{"compound": "hydroxylated (111)-oriented MgO slab with 13.1 bridged OH groups per nm²", "system": "Mg atom (in HMgO; bonded to O, and to 3 O of the surface) of the adsorbed product of the step O-Mg(C5H5)* + H2O → O-Mg(OH)* + CpH (earlier: MgCp2 binds at O-H and loses Cp as CpH), coverage 1.09 per nm²", "method": "HSE06 ΔSCF on r2SCAN+rVV10 geometries", "remark": "its lab check passed, but had no case like this; the product may have lower forms", "core-level Mg 2p3/2 binding-energy shift (relative to the substrate's own line) [eV]": 0.92}
{"compound": "gas-phase reaction Ru(dmbd)(CO)3 → Ru(dmbd)(CO)2 + CO", "system": "dmbd: 2,3-dimethylbutadiene", "method": "a collision-limit estimate on CCSD(T)//PBE0-D3(BJ)", "remark": "not checked against measurements", "log10 of an upper bound on the high-pressure rate constant in s⁻¹ (200 °C)": 0.2, "log10 of an upper bound on the high-pressure rate constant in s⁻¹ (300 °C)": 3.4, "log10 of an upper bound on the high-pressure rate constant in s⁻¹ (400 °C)": 5.7}
{"compound": "gaseous SeCl(OEt)", "system": "name: chloro(ethoxo)selenium", "method": "ωB97X-D3(BJ)", "Hirshfeld charge on the Se atom [e]": 0.20, "Hirshfeld charge on the Cl atom [e]": -0.12, "Hirshfeld charge on the ethoxo ligand [e]": -0.08}
{"compound": "gaseous Ga(acac)3⁺", "system": "doublet, cation of: tris(acetylacetonato)gallium", "method": "ωB97X-D3(BJ)", "Hirshfeld charge on the Ga atom [e]": 0.55, "least positive Hirshfeld charge on one acetylacetonato ligand [e]": -0.05, "most positive Hirshfeld charge on one acetylacetonato ligand [e]": 0.53, "Hirshfeld spin population on the Ga atom": 0.01, "lowest Hirshfeld spin population on one acetylacetonato ligand": 0.00, "highest Hirshfeld spin population on one acetylacetonato ligand": 0.98}
{"compound": "bare amorphous InGaZnO4", "system": "surface O atom (bonded to Ga, and to B of the adsorbate; 0.5 Å above the adsorbate-free surface's top heavy atom) beside reacted BCl3 (split into BCl2 (on O and Zn) and Cl (on Ga)), coverage 0.86 per nm²", "method": "r2SCAN on r2SCAN+rVV10 geometries", "remark": "one small patch, and a learned potential made the glass; other products may be lower", "Bader charge of O (ground state) [e]": -1.45, "Bader charge of O (with the core hole, counting its charge) [e]": -0.84}
{"compound": "the gas-phase dissociative electron attachment e⁻ + Ir(CO)(N2) → Ir(CO)⁻ + N2", "method": "PBE0-D3(BJ)//ωB97X-D3(BJ)", "remark": "not checked against measurements; includes a large, rough spin-orbit shift", "thermochemical threshold energy at 0 K [eV]": 0.03}
{"compound": "aqueous cleavage of the Si-N bond of SiF3-NHSiH3 (a cluster model of silicon nitride) by acetic acid", "system": "3 further explicit waters, etchant at 1 mol/L, associative path", "method": "ωB97M-V/C-PCM//B3LYP-D4", "remark": "this method missed its lab check; no saddle was found, so a constrained structure stands in for it; in ωB97M-V/SMD it lies below a neighboring minimum, so is no barrier from that side", "Gibbs energy of the first transition state relative to the separated reactants (Si-O forms, 25 °C) [kJ/mol]": 26.3}
{"compound": "a-HfO2/a-SiO2 between TiN(001) electrodes with 1.7 extra O atoms per nm²", "system": "O atom (bonded to 1 Ti at 2.06 Å, 2 Hf at 2.14 to 2.21 Å and 1 La at 2.48 Å; bonded to the added La; 2.1 Å into the amorphous HfO2 from the electrode's outer plane) at La on Hf's site (2.9 Å into the amorphous HfO2 from the electrode's outer plane) in a stack", "method": "LAK ΔSCF on r2SCAN geometries", "remark": "atoms' shifts narrowly missed their lab check; one small model of the interface; includes a wider rearrangement of the stack; the shift's zero is unsure by a few tenths of an eV", "core-level O 1s binding-energy shift (relative to the mean line 3 to 5.5 Å from the metal in the amorphous HfO2 without the defect) [eV]": -0.67}
{"compound": "Si-terminated bare CoSi2(111) surface (outermost trilayer Si-Co-Si)", "system": "surface Co atom (bonded to 7 Si, and to Si of the adsorbate; 0.5 Å below the adsorbate-free surface's top heavy atom) beside intact adsorbed SiCl2, coverage 0.91 per nm²", "method": "RPBE ΔSCF on r2SCAN+rVV10 geometries", "remark": "its lab check passed, but had no case like this", "core-level Co 2p3/2 binding-energy shift (relative to the substrate's own line) [eV]": -0.01}
{"compound": "one Fe atom on free-standing pristine monolayer GaS", "method": "HSE06+rVV10 on r2SCAN+rVV10 geometries", "remark": "not checked against measurements", "barrier to pass through the sheet from its deepest site [eV]": 1.52}
{"compound": "amorphous In-Ga-Zn oxide (In:Ga:Zn = 1:3:2)", "system": "O atom (bonded to 2 Ga and 1 Zn; 3.17 Å from the defect) at interstitial H (charge -1; as H on metal; nearest metals In at 1.8 Å, Zn at 2.2 Å, Zn at 2.9 Å, Zn at 2.9 Å and Ga at 3.1 Å)", "method": "DFT (r2SCAN)", "remark": "not checked against measurements; a learned potential made the glass; usually not the lowest form at this charge; includes a lasting rearrangement of the glass; without the cell's charged background, about 0.2 eV higher per unit of positive charge; with the core hole its sign may differ", "initial-state O 1s binding-energy shift (relative to its element's mean in the defect-free film) [eV]": 0.24, "initial-state O 1s binding-energy shift (relative to the same atom without the defect) [eV]": 0.22}
{"compound": "interstitial In in amorphous Ta50Si20N30", "system": "relaxed from the largest voids, mean over sites", "method": "PBEsol on r2SCAN geometries", "remark": "not checked against measurements; a learned potential made the glass; the glass settled further at some sites", "solution energy (against bulk In) [eV]": 1.58}
{"compound": "AcBbA BcCaB-stacked α-In2Se3 bilayer with the fourfold-coordinated sides facing inward", "system": "under a vertical pressure of 0.5 GPa, sites lettered from the bottom, anions in capitals", "method": "HSE06 on r2SCAN+rVV10 geometries", "remark": "not checked against measurements; a layer's own planes slip at some shifts, so it may keep its form only by symmetry", "calculated band gap [eV]": 1.28}
{"compound": "hexagonal boron nitride", "system": "V_{B} center, at the measured lattice, charge -1, spin 1, about D3h symmetry", "method": "PBEsol on HSE06 geometries", "remark": "such values missed their lab check; not corrected for spin contamination", "zero-field splitting D (spin-spin part only) [MHz]": 3038, "size of the zero-field splitting E (spin-spin part only) [MHz]": 0.00}
{"compound": "Cu_2 on single-layer MoTe2", "system": "unreacted with the surface", "method": "rev-vdW-DF2", "remark": "the same calculation in r2SCAN+rVV10 missed its lab check", "energy of the heaped or upright form less the flat-lying form [eV]": -0.03}
{"compound": "the gas-phase reaction Si(OMe)4 + NH3 → Si(NH2)(OMe)3 + MeOH", "method": "PBE0-D3(BJ)", "remark": "not checked against measurements; the barrier from the reactants' complex may be much higher", "activation enthalpy at 298 K (one step, from separated reactants) [kJ/mol]": 105.9, "activation entropy at 298 K and 1 bar (one step, from separated reactants) [J/(mol K)]": -166}